DFT results

CHCCHCC(a) → CHCCHC(a) + C(a) on the iridium (100) surface was studied in harmonic transition-state theory on r²SCAN+rVV10//rev-vdW-DF2 (remark: the same calculation in rev-vdW-DF2 missed its lab check on barriers), where its log10 of the forward rate constant in s⁻¹ (200 °C) equals 0.0, its log10 of the forward rate constant in s⁻¹ (300 °C) equals 2.3, its log10 of the forward rate constant in s⁻¹ (400 °C) equals 3.9 and its log10 of the backward rate constant in s⁻¹ (300 °C, per site at unit coverages) equals -4.1.